Computed values

According to harmonic transition-state theory on optB88-vdW//rev-vdW-DF2, the reaction Mo(PhEt)* → Mo* + PhEt* on Mo(110) (PhEt: ethylbenzene) (remark: the same calculation in rev-vdW-DF2 missed its lab check on barriers) has a log10 of the forward rate coefficient in s⁻¹ at 200 °C of 8.8, a log10 of the forward rate coefficient in s⁻¹ at 300 °C of 9.6, a log10 of the forward rate coefficient in s⁻¹ at 400 °C of 10.1 and a base-10 logarithm of the per-site reverse rate constant in s⁻¹ at 300 °C and unit coverages of 8.7.
According to harmonic transition-state theory on rev-vdW-DF2, bond scission in adsorbed CCHCHC to give 2 CHC* on Ru(10-15) (remark: this method missed its lab check on barriers) has a log10 of the forward rate coefficient in s⁻¹ at 200 °C of 5.0, a log10 of the forward rate coefficient in s⁻¹ at 300 °C of 6.4, a log10 of the forward rate coefficient in s⁻¹ at 400 °C of 7.5 and a base-10 logarithm of the per-site reverse rate constant in s⁻¹ at 300 °C and unit coverages of 0.3.
According to harmonic transition-state theory on r2SCAN+rVV10//rev-vdW-DF2, the reaction CCHCHC(CH)CHC* + O* → CCHCHC(C)CHC* + OH* on Rh(111) (remark: the same calculation in rev-vdW-DF2 missed its lab check on barriers; the slab's lower magnetic state isn't used) has a log10 of the forward rate constant in s⁻¹ at 200 °C, per site at unit coverages of -1.6, a log10 of the forward rate constant in s⁻¹ at 300 °C, per site at unit coverages of 1.1, a log10 of the forward rate constant in s⁻¹ at 400 °C, per site at unit coverages of 3.0 and a base-10 logarithm of the per-site reverse rate constant in s⁻¹ at 300 °C and unit coverages of 1.2.